Simulation summary

We ran DFT-r2SCAN on ZnTiO3 (space group P-1) and found that its quadrupole coupling size (Ti) is 18.2 MHz and its highest NQR line (Ti) is 3.68 MHz.
When BeNaKH4 (space group P6_3) is calculated with DFT-r2SCAN, the quadrupole coupling size (Na) is 2.48 MHz, the highest NQR line (Na) is 1.24 MHz, the field gradient Vzz (Be) is 0.103 ×10²¹ V/m², the field gradient's asymmetry (Be) is 0.00, the quadrupole coupling size (Be) is 0.131 MHz and the highest NQR line (Be) is 0.066 MHz.
When CrCaH5 (space group Pnma) is calculated with DFT-r2SCAN, the quadrupole coupling size (Cr) is 7.06 MHz and the highest NQR line (Cr) is 4.01 MHz.
We ran DFT-r2SCAN on Zr3Hf2Sc2 (space group C2/m) and found that its quadrupole coupling size (Hf) is 1225 MHz and its highest NQR line (Hf) is 243 MHz.
When Co2La2Cl (space group P-6m2) is calculated with DFT-r2SCAN, the quadrupole coupling size (Cl) is 1.87 MHz and the highest NQR line (Cl) is 0.933 MHz.
When InK2Cl4F (space group P4/mmm) is calculated with r2SCAN+rVV10, the quadrupole coupling size (In) is 103 MHz, the highest NQR line (In) is 17.1 MHz, the field gradient Vzz (Cl) is 9.84 ×10²¹ V/m², the field gradient's asymmetry (Cl) is 0.08, the quadrupole coupling size (Cl) is 19.4 MHz and the highest NQR line (Cl) is 9.73 MHz.
When hexagonal La2O2S (space group P-3m1) is calculated with DFT-r2SCAN, the quadrupole coupling size (O) is 0.648 MHz, the highest NQR line (O) is 0.194 MHz, the field gradient Vzz (S) is 1.16 ×10²¹ V/m², the field gradient's asymmetry (S) is 0.00, the quadrupole coupling size (S) is 1.95 MHz and the highest NQR line (S) is 0.975 MHz.
We ran DFT-r2SCAN on Ca2SrGe4 (space group Immm) and found that its quadrupole coupling size (Ca) is 0.453 MHz and its highest NQR line (Ca) is 0.092 MHz.
We ran r2SCAN+U on InGeMoO6 (space group P4_2nm) and found that its quadrupole coupling size (Ge) is 23.3 MHz, its highest NQR line (Ge) is 3.72 MHz, its field gradient Vzz (Mo) is 8.60 ×10²¹ V/m², its field gradient's asymmetry (Mo) is 0.73, its quadrupole coupling size (Mo) is 4.57 MHz and its highest NQR line (Mo) is 1.27 MHz.
We ran DFT-r2SCAN on Ac2ONF (space group P3m1) and found that its quadrupole coupling size (N) is 0.229 MHz, its highest NQR line (N) is 0.171 MHz, its field gradient Vzz (F) is -0.56 ×10²¹ V/m² and its field gradient's asymmetry (F) is 0.00.
When CuAgZn (space group P4/nmm) is calculated with DFT-r2SCAN, the quadrupole coupling size (Zn) is 0.644 MHz and the highest NQR line (Zn) is 0.193 MHz.
When CuPtHf (space group I4mm) is calculated with DFT-r2SCAN, the quadrupole coupling size (Cu) is 10.4 MHz and the highest NQR line (Cu) is 5.22 MHz.